Simulation summary

crystal; space group; system; method; remark; substitution energy [eV]
Mn7Fe9; Pm-3m; molybdenum dopant on an iron site (next to 8 Fe), 1/18 substitution; SevenNet-l3i5 (machine-learned potential); -; 0.0
TaWMo3N5; P3m1; hafnium dopant on a tungsten site, 1/4 substitution; OFR2; doubtful: it includes the strain energy of another functional's geometry; -3.6
BaUSi2O8; Cmcm; indium dopant on a silicon site, 1/4 substitution; HSE06; doubtful: it includes the strain energy of another functional's geometry; 7.9
La3CuSiS7; P63; Bi substituting for Si, 1 in 4; PET-OMat-S (machine-learned potential); -; 3.0